DFT results

the reaction Rh(C2H4)* → Rh* + C2H4* on Si-terminated MnP-type RhSi(011) (axes b < a < c) by r2SCAN+rVV10//rev-vdW-DF2 (remark: the same calculation in rev-vdW-DF2 missed its lab check) => activation energy from the adsorbed reactant 1.33 eV
Ti5Si3 (space group P63/mcm), off-center Cl on Ti's site, the 4d Ti site by GGA-PBEsol (remark: not checked against measurements) => formation energy relative to the most stable Cl site in the extreme Ti-rich limit, where a native defect has zero formation energy 5.86 eV, formation energy relative to the most stable Cl site in the extreme Si-rich limit, where a native defect has zero formation energy 4.44 eV, E<sub>f</sub> − E<sub>f</sub>,min for Cl sites at mid-range chemical potentials 5.15 eV
monoclinic (P21/c) Hf0.5Zr0.5O2 with Mn on 6.25% of the cation sites and compensating vacancies on 3.12% of the O sites, stress-free, one quasi-random Hf15Zr15Mn2O62 cell by r²SCAN (remark: not checked against measurements) => calculated band gap (counting any defect levels) 2.35 eV
gas-phase DI process e⁻ + HfCl<sub>4</sub>(PH<sub>3</sub>) → 2e⁻ + HfCl<sub>4</sub>⁺ + PH<sub>3</sub> by r2SCAN-D4//ωB97X-D3(BJ) (remark: not checked against measurements) => 0 K thermochemical threshold energy 11.59 eV
am-InGaZnO<sub>4</sub>, O atom (neighbours Ga at 1.82 Å (which has 4 O), Zn at 1.95 Å (4 O), Zn at 1.97 Å (4 O); 5.86 Å from the defect) at an O vacancy (charge +1; the missing O was bonded to 2 Ga and 1 Zn; nearest metals Ga at 1.1 Å, Zn at 2.1 Å, Ga at 2.8 Å, Ga at 3.0 Å and Ga at 3.2 Å) by LAK on r2SCAN geometries (remark: not checked against measurements; a learned potential made the glass; this form is never the stable one in HSE06) => ¹⁷O isotropic hyperfine coupling constant -56.2 MHz, ¹⁷O HFC tensor principal value of least magnitude -47.3 MHz, intermediate-magnitude ¹⁷O A-tensor principal component -47.5 MHz, principal value of A(¹⁷O) with the largest magnitude -73.7 MHz
bare Cu(111), reaction HfCp(NMe2)3 → C11H22HfN3* + H* (by C-H scission; HfCp(NMe2)3 = (cyclopentadienyl)tris(dimethylamido)hafnium) at a full inhibitor layer of methanesulfonic acid (bound by MeSO3H → CH3SO3* + ½ H2; 5.4 per nm²), less one molecule per cell,, 1.48 nm² cell by rev-vdW-DF2//r2SCAN+rVV10 (remark: not checked against measurements; the inhibitors move aside, over an unknown barrier; the reference layer relaxed to a lower form) => ΔE, separated reactants → adsorbed products -0.85 eV
IrO<sub>2</sub> (space group P4<sub>2</sub>/mnm), bound H–vacancy pair, with the vacancy on the Ir site,, H next to 1 O, including the vacancy's formation, H taken from H2 gas, removed Ir referred to the pure element by r²SCAN (remark: not checked against measurements) => solution energy E<sub>sol</sub> excluding zero-point energy 2.04 eV, ZPE-corrected solution energy 2.19 eV
polar Pca2₁ Hf<sub>0.5</sub>Zr<sub>0.5</sub>O<sub>2</sub> containing Y on 12.5% of cation sites together with compensating O-site vacancies on 3.12% of O sites, stress-free, one quasi-random Hf14Zr14Y4O62 cell by r2SCAN+rVV10 => a-axis length 5.255 Å, lattice constant b 5.079 Å, lattice constant c 5.126 Å
reaction Rh(acac)* + O* → Rh* + CH3C(O)2CHC(CH3)O* on Rh(111), acac: acetylacetonate by RPBE//rev-vdW-DF2 (remark: this method puts whole depositions too far uphill) => Δ<sub>r</sub>E for separately adsorbed species 1.20 eV
Ru(0001) with one hcp-bound O atom per four top-layer Ru atoms (2×2 periodicity), F atom (bonded to 3 Ru of the surface) of reacted SF4 (split into F3S (on Ru) and F (on Ru)), coverage 0.99 per nm² by RPBE ΔSCF on r2SCAN+rVV10 geometries (remark: its lab check passed, but had no case like this; other products may be lower) => F 1s binding energy (referenced to the Fermi level, calibrated to one measured line) 683.04 eV
HfCp2Cl2 adsorbed on amorphous SiO2 with 4.1 OH per nm², coverage 0.69 per nm², intact by ωB97M-V//r2SCAN+rVV10 (remark: the same calculation in r2SCAN+rVV10 missed its lab check; one small patch, and a learned potential made the glass; the surface is metastable, as it has a lower form) => ΔE<sub>ads</sub> (negative means binding) -1.34 eV
gas-phase reaction Ir(acac)3 + H2O → Ir(OH)(acac)2 + Hacac, acac: acetylacetonato by ωB97M-V//PBE0-D3(BJ) (remark: not checked against measurements) => reaction enthalpy ΔH<sub>r</sub> at T = 298 K 174.0 kJ mol⁻¹, reaction Gibbs energy, Δ<sub>r</sub>G, at T = 298 K and p = 1 bar 152 kJ mol⁻¹, reaction Gibbs energy, Δ<sub>r</sub>G, at T = 500 K and p = 1 bar 135 kJ mol⁻¹, reaction Gibbs energy, Δ<sub>r</sub>G, at T = 700 K and p = 1 bar 118 kJ mol⁻¹